Simulation summary

C7H7FN2S in P-1, at p = 2 GPa / rVV10 / mean atomic volume: 9 Å³/atom
BaBiCuTe2Se in Cmc21 / DFT (PBEsol) / mean atomic volume: 29 Å³/atom